First-principles data

TiWRu2 (#123), -3% biaxial strain parallel to (001) | DFT (PBEsol) | lattice strain perpendicular to the (001) planes: 3.874 %
anti-K2NiF4-type Ca4Sb2O, +1.6% biaxial strain parallel to (001) | DFT (PBEsol) | lattice strain perpendicular to the (001) planes: -0.932 %